Computed values

Calculations on a surface Al atom (bonded to 5 O; 1.4 Å below the adsorbate-free surface's top heavy atom) beside the adsorbed product of the step OH* + EtSH → SEt* + H2O on hydroxylated α-Al2O3(0001), with 15.3 bridging OH per nm² (coverage 0.73 per nm²) with r2SCAN ΔSCF on r2SCAN+rVV10 geometries (remark: its lab check passed, but had no case like this; its calibration, in a metal, may not carry over; the product may have lower forms) yield a core-level Al 2p3/2 binding energy (from the vacuum level of the adsorbate-free surface, calibrated to one measured line) of 77.94 eV.